Calculated properties

With DFT-HSE06, we obtain for H in an interstitial position next to Al on the Si site in 4H-SiC (4H polytype, charge -1, spin 1/2, on the quasi-cubic site of Si, about Cs symmetry, nucleus: Si with 4 C at 1.89 to 1.91 Å and 1 H at 2.02 Å, 2.02 Å from the atom with the most spin) (remark: this charge is never the stable one; the isotropic part lacks core polarization) an isotropic ²⁹Si hyperfine coupling a of -28.9 MHz and an axial ²⁹Si hyperfine coupling b (A∥ = a + 2b) of 0.44 MHz.
Calculations on butanoic acid adsorbed on a-SiO<sub>2</sub> with an OH site density of 4.1 sites/nm² (A = 1.45 nm² per cell) with r²SCAN+rVV10 (remark: one patch of a glass that a learned potential made; the slab has a lower form) yield a change in the cell's dipole moment on adsorption (positive if its positive end points outward) of -0.16 e Å, a zero-point correction to the adsorption energy of 0.07 eV and a harmonic entropy of adsorption (250 °C, 1 bar) of -199 J/(mol K).
With BEEF-vdW on rev-vdW-DF2 geometries, we obtain for an ordered monolayer of the sulfonic acid C8H18O3S (R-SO3H → RSO3* + ½ H2, R = octyl) on bare W(110) (4.72 molecules per nm², 1 per cell) (remark: not checked against measurements) a reaction energy per molecule (from the uncoated surface and the gas, negative if favourable) of -2.55 eV and a work function of the uncoated surface of 5.07 eV.
With DFT-r2SCAN, we obtain for an O atom (neighbours Zn at 1.97 Å (which has 4 O), Ga at 1.99 Å (5 O), In at 2.13 Å (5 O), Zn at 2.16 Å (5 O)) in amorphous InGaZnO<sub>4</sub> (defect-free quenched configuration #2) (remark: not checked against measurements; a learned potential made the glass) an initial-state O 1s binding-energy shift (relative to its element's mean in the defect-free film) of -0.09 eV.
With CCSD(T)//ωB97X-D3(BJ), we obtain for the gas-phase dissociative electron attachment e⁻ + SeMe → Se + CH3⁻ (remark: not checked against measurements) a thermochemical threshold energy at 0 K of 2.56 eV.
With r²SCAN on r²SCAN+rVV10 geometries, we obtain for an F atom (bonded to Hf; accepting an H bond from N; F-Hf 1.98 Å; one of 3 alike) of intact adsorbed HfF4 on amorphous Si<sub>3</sub>N<sub>4</sub> with areal densities of 4.3 × 10¹⁴ NH<sub>2</sub>/cm² and 4.3 × 10¹⁴ NH/cm² (θ = 0.86 nm⁻²) (remark: one small patch, and a learned potential made the glass; the surface is metastable, as it has a lower form) a Bader charge of F (ground state) of -0.76 e, a Bader charge of F (with the core hole, counting its charge) of 0.01 e, an adsorbate's gain of Bader electrons with the core hole (which overstates the charge transfer) of 0.12 and a range of the initial-state F 1s shifts over the like atoms (highest less lowest) of 0.20 eV.
With r²SCAN ΔSCF, we obtain for H in an interstitial position next to a Ge vacancy in argutite (GeO<sub>2</sub>) (charge -3, atom: O with 2 Ge at 1.76 Å, 2.0 Å from the defect) (remark: such values missed their lab check) a core-level O 1s binding-energy shift (relative to the perfect crystal) of -2.59 eV, an initial-state part of the O 1s shift (relative to the perfect crystal) of -2.79 eV and a final-state (screening) part of the O 1s shift (relative to the perfect crystal) of 0.20 eV.
Calculations on a single Cu adatom at a B-type step on Cu(111) with Co in every other edge site with transition-state theory on PBEsol (remark: the same calculation in r2SCAN+rVV10 missed its lab check on barriers; the added element's arrangement is assumed) yield a rate per path of hopping along the step's foot (25 °C) of 720000 s⁻¹, a rate per path of hopping along the step's foot (100 °C) of 1.5e+07 s⁻¹, a rate per path of hopping along the step's foot (250 °C) of 4.5e+08 s⁻¹ and a rate per path of hopping along the step's foot (400 °C) of 3e+09 s⁻¹.
With LDA on r²SCAN+rVV10 geometries, we obtain for a freestanding (011)-oriented ZrO<sub>2</sub> thin film 8 cation layers thick, cut from the ferroelectric orthorhombic Pca2_1 phase (c as the polar axis, O exchanged for F on the negative surface and F⁻ adsorbed on the positive surface, 3 of each per 1×2 cell of area 76 Å²) (remark: not checked against measurements; includes the effect of the field from its faces' net charge; it may have no barrier to the lower form; rough, as the bare film leaves this phase; only metastable) an energy change from the bare film (per pair of charges put on the faces, taking up HF and giving off H2O, negative if favorable) of -2.126 eV.
Calculations on an O atom (of a hydroxyl; neighbours Zn at 1.96 Å (which has 4 O), In at 2.20 Å (4 O), In at 2.23 Å (6 O); H at 0.992 Å; 0.99 Å from the defect) at interstitial H (charge -1; as a hydroxyl; nearest metals Zn at 2.5 Å, Ga at 2.6 Å, In at 2.8 Å, In at 2.9 Å and In at 3.0 Å) in non-crystalline In–Ga–Zn oxide with [In]:[Ga]:[Zn] = 2:3:1 with HSE06 ΔSCF on r²SCAN geometries (remark: a learned potential made the glass; metals trap two of the electrons, and in HSE06 such forms are almost never as stable as charge +1; includes a lasting rearrangement of the glass; without the cell's charged background, about 0.2 eV higher per unit of positive charge) yield a core-level O 1s binding-energy shift (relative to its element's mean in the defect-free film) of 0.30 eV.
Calculations on the HF-promoted hydrolytic cleavage of the B–F bond in the [B(OH)<sub>2</sub>F-F]⁻ anion in water (dissociative mechanism, 3 additional explicit waters, etchant concentration 1 mol/L) with ωB97M-V/C-PCM//B3LYP-D4 (remark: this method missed its lab check) yield a Gibbs energy barrier at 25 °C (largest rise from the reactants or any minimum reached first) of 62.0 kJ/mol and a log10 of the Eyring rate per bond in s⁻¹ (25 °C, 1 mol/L of etchant) of 1.9.
With RPBE//rev-vdW-DF2, we obtain for CH<sub>3</sub>CH* → CH<sub>3</sub>* + CH* on the Si-terminated C49-TiSi<sub>2</sub>(021) surface (a < c < b) (remark: not checked against measurements) a reaction energy (each species adsorbed separately) of -0.72 eV.
With r²SCAN+rVV10, we obtain for a surface Rh atom (bonded to 9 Rh, and to In of the adsorbate; level with the adsorbate-free surface's top heavy atom; one of 3 alike) beside reacted InCl3 (split into ClIn (on Rh) and 2 × Cl (on Rh)) on clean (111) surface of rhodium (θ = 1.01 nm⁻²) (remark: other products may be lower) a shortest bond length Rh-Rh of 2.61 Å, a longest bond length Rh-Rh of 2.74 Å and a bond length Rh-In (to the adsorbate) of 2.66 Å.
Calculations on a single Hf-for-Si substitution 0.6 Å beneath the terminating Ni layer of δ-Ni<sub>2</sub>Si(100) (axes chosen so that b < a < c) with r²SCAN+rVV10 on rescaled rev-vdW-DF2 geometries (remark: the same calculation in rev-vdW-DF2 missed its lab check on pure metals; the clean slab may be magnetic) yield a substitution energy (Hf taken from solid Hf, Si returned to solid Si) of 1.14 eV.
With r²SCAN+rVV10, we obtain for the reaction Al* + 3 F* + 3 Ga(NMe2)3(g) → Al vacancy + Al(NMe2)3(g) + 3 GaF(NMe2)2(g) at a top Al atom (originally bonded to 4 F and 2 O) on amorphous AlOF (in a rebuilt form of the surface, 1.39 nm² cell) (remark: this method missed its lab check on which materials etch; one site of one small amorphous model) an overall reaction energy per atom removed of 6.56 eV.
Calculations on the complexation equilibrium [GeF<sub>5</sub>(H<sub>2</sub>O)]⁻(aq) + F⁻(aq) ⇌ [GeF<sub>6</sub>]²⁻(aq) + H<sub>2</sub>O with ωB97M-V/SMD//B3LYP-D4 with 12 explicit outer waters (remark: this method missed its lab check; the method's mean absolute error on like measurements is 1.8 log units) yield a log10 of the binding constant at 25 °C of 3.3 and a standard Gibbs energy of reaction at 25 °C of -18.7 kJ/mol.
Calculations on gaseous WOCl3(OH2) (name: aquatrichlorooxotungsten) with ωB97M-V//ωB97X-D3(BJ) (remark: not checked against measurements) yield an adiabatic ionization energy of 8.12 eV.
Calculations on the reaction Al-O + CH3OH → Al-OCH3 + H-O of one molecule with one Al-O bond in a-Al<sub>2</sub>O<sub>3</sub> (for a single typical 1.91 Å bond, target Al 5-fold coordinated by O, leaving O 4-fold by Al at 91°, 92° and 156° to the bond) with r²SCAN+rVV10 (remark: a learned potential made the glass; other bonds change too; includes a lasting rearrangement of the glass) yield a zero-point correction to the energy of the molecule beside the bond before it reacts (relative to the free gas and the empty glass) of 0.19 eV.
With PBEsol (partly with r²SCAN force constants) + T-matrix and Boltzmann transport, we obtain for Ag on C's site in C [Fd-3m] (neutral, 3 unpaired electrons) (remark: the same calculation in r2SCAN missed its lab check; leaves out scattering by the defect's spin or reorientation; from a small supercell, whose images affect the defect strongly) a lattice thermal conductivity at 300 K (1e17 defects/cm³) of 2280 W/(m K), a lattice thermal conductivity at 300 K (1e18 defects/cm³) of 2140 W/(m K), a lattice thermal conductivity at 300 K (1e19 defects/cm³) of 1510 W/(m K) and a lattice thermal conductivity at 300 K (1e20 defects/cm³) of 513 W/(m K).
With PBEsol ΔSCF on r²SCAN+rVV10 geometries, we obtain for a Hf atom (in Cl3Hf; bonded to 3 Cl, and to 2 F and O of the surface) of reacted HfCl4 (split into Cl3Hf (on F, O and Zn) and Cl (on Zn)) on fluorinated wurtzite ZnO(10-10), with 11.9 F per nm² (θ = 0.75 nm⁻²) (remark: not checked against measurements; the surface is metastable, as it has a lower form; other products may be lower; less sure, as electrons probably drifted into a level that the hole pulls down; less sure for a transition metal in a compound) a core-level Hf 4f7/2 binding-energy shift (relative to Hf bonded to 4 Cl in gaseous HfCl4) of -0.31 eV.
Calculations on the O atom (of those within 4 Å) whose 1s level changes most at an O vacancy holding one H (charge +1) in amorphous In-Ga-O with In:Ga = 2:1 with HSE06 ΔSCF on r²SCAN geometries (remark: not checked against measurements; a learned potential made the glass; without the cell's charged background, about 0.2 eV higher per unit of positive charge; some sites include a lasting rearrangement of the glass) yield a core-level O 1s binding-energy shift (relative to its element's mean in the defect-free film, mean over 5 sites) of 0.09 eV, a core-level O 1s binding-energy shift (relative to its element's mean in the defect-free film, lowest of 5 sites) of -0.63 eV and a core-level O 1s binding-energy shift (relative to its element's mean in the defect-free film, highest of 5 sites) of 0.50 eV.
With PBE0-D3(BJ)/SMD//B3LYP-D4, we obtain for the aqueous cleavage of the Ga-O bond of Ga(OH)2(H2O)-OSi(OH)3 (a cluster model of a silicate of Ga) by HCl (3 further explicit waters, etchant at 1 mol/L, its parts already together, a path on which the metal first binds the new group) (remark: this method missed its lab check; includes the metal's uptake of water; the metal may hold too few waters; forms with a further bridge, which can be much lower, were left out) a Gibbs energy of the reactant complex relative to the separated reactants (25 °C) of -34.2 kJ/mol, a Gibbs energy of the first transition state relative to the separated reactants (Ga-Cl forms, 25 °C) of -23.4 kJ/mol, a Gibbs energy of the first intermediate relative to the separated reactants (with the bond whole and a new group other than water on the metal, 25 °C) of -55.2 kJ/mol, a Gibbs energy of the second intermediate relative to the separated reactants (with the bond whole and a new group other than water on the metal, 25 °C) of -32.8 kJ/mol, a Gibbs energy of the third transition state relative to the separated reactants (Ga-O breaks, 25 °C) of -20.8 kJ/mol and a Gibbs energy of the product complex relative to the separated reactants (25 °C) of -45.3 kJ/mol.
Calculations on C_Ir in Ir(111) (site depth 4.4 Å) (C moves off-site on relaxation) with rev-vdW-DF2 (remark: this method missed its lab check on pure metals) yield a substitution energy (C taken from gaseous CH4 minus 2 H2, Ir returned to solid Ir) of 4.57 eV.
With r²SCAN + SOC, we obtain for LuIr<sub>2</sub> [Fd-3m] (structure optimized with r2SCAN) a mean Fermi velocity of 2.68 ×10⁵ m/s.
With transition-state theory on r²SCAN+rVV10, we obtain for the reaction [C2H3O2]* + MoCl5 → Cl* + [C2H3O2]MoCl4* at a full inhibitor layer of acetic acid (bound by AcOH → C2H3O2* + ½ H2; 7.2 per nm²), less one molecule per cell, on bare Pt(111) (1.67 nm² cell, gas at 10 Pa) (remark: not checked against measurements; each molecule is taken to wait as the bound ion; the adsorbed precursor is ionized, so this holds only at about one per cell; with estimated vibrations) a Arrhenius activation energy of the reaction from the adsorbed state (400 °C) of 1.16 eV, a log10 of the prefactor of the reaction from the adsorbed state in s⁻¹ (400 °C) of 11.9, a log10 of the rate constant of the reaction from the adsorbed state in s⁻¹ (400 °C) of 3.2 and a log10 of the forward rate per site in s⁻¹, ignoring the reverse reaction (400 °C) of 1.6.
With HSE06 ΔSCF, we obtain for a Ga atom (bonded to 1 H at 1.54 Å and 3 O at 1.81 to 1.87 Å; bonded to the added H; 2.8 Å into the amorphous SiO2 from the interface at the N face (000-1) of GaN) at interstitial H (charge -1; 4.0 Å into the amorphous SiO2 from the interface at the N face (000-1) of GaN) in a stack of GaN with SiO<sub>2</sub> films on its polar faces (remark: atoms' shifts narrowly missed their lab check; one small model of the interface; atoms move off their sites; includes this model's interface dipole) a core-level Ga 2p binding-energy shift (relative to the mean line inside the GaN without the defect) of -1.24 eV.
With r²SCAN+rVV10, we obtain for Mn adatom on a free-standing 1H-WSe<sub>2</sub> monolayer containing a single top-layer Se vacancy (adsorbed from above) (remark: this method missed its lab check) a height above the sheet's mid-plane of 1.85 Å.
With DFT-r2SCAN, we obtain for an In atom (bonded to 5 O; 3.16 Å from the defect) at an O vacancy (charge 0; the missing O was bonded to 2 In and 2 Zn; nearest metals Zn at 1.7 Å, In at 2.0 Å, In at 2.1 Å, Zn at 2.4 Å and In at 3.2 Å) in non-crystalline In–Ga–Zn oxide with [In]:[Ga]:[Zn] = 1:1:2 (remark: not checked against measurements; a learned potential made the glass; with the core hole its sign may differ) an initial-state In 1s binding-energy shift (relative to its element's mean in the defect-free film) of -0.04 eV and an initial-state In 1s binding-energy shift (relative to the same atom without the defect) of -0.02 eV.
Calculations on an inhibitor layer of 1,2-ethanedithiol (bound by ethanedithiol → C2H5S2* + ½ H2) on bare ruthenium(0001) (A = 1.57 nm² per cell) with optB88-vdW//r²SCAN+rVV10 (remark: r2SCAN+rVV10 missed its lab check on layers' densities and losses) yield a reaction energy per added molecule (from 0 to 0.6 per nm²) of -3.25 eV, a reaction energy per added molecule (from 0.6 to 1.3 per nm²) of -3.00 eV, a reaction energy per added molecule (from 1.3 to 1.9 per nm²) of -2.87 eV, a reaction energy per added molecule (from 1.9 to 2.5 per nm²) of -2.83 eV, a reaction energy per added molecule (from 2.5 to 3.2 per nm²) of -2.73 eV and a reaction energy per added molecule (from 3.2 to 3.8 per nm²) of -1.81 eV.
With B2GP-PLYP-D3(BJ)//ωB97X-D3(BJ), we obtain for the gas-phase dissociation CH2=CMeCOOMe → CH3C(CH2)CO2 + CH3 (parent molecule: methyl methacrylate) (remark: not checked against measurements) a bond dissociation energy at 0 K of 3.60 eV.
Calculations on a freestanding (001)-oriented tetragonal HfO<sub>2</sub> (P42/nmc) thin film with a thickness of 6 cation layers (clean surfaces, biaxial strain ε = -1.5%, indices of the 3.6 × 3.6 × 5.2 Å bulk cell) with HSE06 on r²SCAN+rVV10 geometries (remark: not checked against measurements; the k-mesh can miss a band edge) yield an electron affinity (from the bulk band edge, mean of both faces) of 2.82 eV.
With PBEsol on r²SCAN geometries, we obtain for W<sub>2</sub>N [I4<sub>1</sub>/amd] a formation energy of -0.2 eV/atom. Experiment gives W2N (Fm-3m) a formation enthalpy of -0.245 eV/atom (298 K).